According to DFT (r2SCAN), amorphous aluminum silicon oxynitride (Al0.55Si0.45O1.574N0.1) (remark: a learned potential made the glass) has an ε_s of 6.072.

At the DFT (r2SCAN) level, amorphous W79B21 (remark: a learned potential made the glass; this method failed its lab check) shows a total thermal conductivity κ_tot at 100 K of 2.02 W/mK, a total thermal conductivity κ_tot at 150 K of 2.85 W/mK, a total thermal conductivity κ_tot at 200 K of 3.64 W/mK, a total thermal conductivity κ_tot at 250 K of 4.43 W/mK, a total thermal conductivity κ_tot at 400 K of 6.84 W/mK and a total thermal conductivity κ_tot at 500 K of 8.49 W/mK.